{"formula": "orthorhombic BiAg4K2As", "sg": "Pmm2, #25", "xc": "PET-MAD-S 1.6 (machine-learned potential)", "formation energy from the elements [eV per atom]": -0.16}
{"formula": "CdMg5S5Se", "sg": "P3m1", "xc": "PET-OMAD-S (machine-learned potential)", "formation energy from the elements [eV per atom]": -1.25}
{"formula": "In3Ga2AlP6", "sg": "C222", "xc": "PBEsol+D3", "remark": "doubtful: it includes the strain energy of another functional's geometry", "formation energy from the elements [eV per atom]": -0.32}
{"formula": "AgScGa", "sg": "P63/mmc", "xc": "r2SCAN", "formation energy from the elements [eV per atom]": -0.37}